DFT results

A sheet of MoSeTe (P-3m1) (2 layers) was studied in HSE06@PBE, where its IP equals 4.26 eV.
Within PBE, Zr_Y in Al2 La1 O6 Y1 (#155) (1 out of 4) is found to have a net spin magnetisation per cell of 0.997 μB.
Within PBEsol, a neutral Cd vacancy in cubic RbCdF3 (Pm-3m) (40-atom cell, from the pure elements) is found to have an energy of formation of 6.48 eV.
Within PBE+D3(BJ), I_Se (site 2 of 3) in S1 Se3 Ta1 W1 (#156) (1 out of 12) is found to have a lattice parameter a of 3.333 angstrom, a lattice parameter c of 12.69 angstrom, a mean dopant–neighbour distance over the 3 closest atoms of 2.821 angstrom and a change in average atomic volume of 2.165 %.
Within LDA, neutral Mo_i in Mo3 S8 W1 (#44) (24-atom supercell, referenced to the pure elements) (remark: doubtful: it includes the strain energy of another functional's geometry) is found to have an energy of formation of 1.97 eV.
Within PBEsol, a (10-10) film of Al6C3SeS2 (about 10 Å thick ({11-20} on the underlying hexagonal axes), with Ga for the outermost Al) is found to have an IP of 5.03 eV.
Li6VBr4Cl4 (I4/mmm) was studied in LDA (remark: doubtful), where its hole effective mass (harmonic mean over directions) equals 5.048 m0.
Within PBEsol, a neutral In-on-P antisite in rock-salt InP (Fm-3m) (32-atom cell, In-rich) (remark: doubtful) is found to have an energy of formation of 0.24 eV.
Within PBE+D3(BJ), a 2D form of Cl4 Hf3 N4 Zr1 (#8) (layer number N = 1) is found to have an EA of 4.42 eV.
The (001) surface of ZrGe (Fm-3m) (21.6 Å film) was studied in PET-OMat-S (machine-learned potential), where its surface energy per unit area equals 0.89 J/m².
Within HSE06@PBE, a 2D form of O3 Pb1 Sn2 (#59) (2L) is found to have an EA of 2.87 eV.
the (110) zinc-blende indium bismuthide surface (7.1 Å thick) was studied in PBEsol, where its vacuum work function equals 4.27 eV.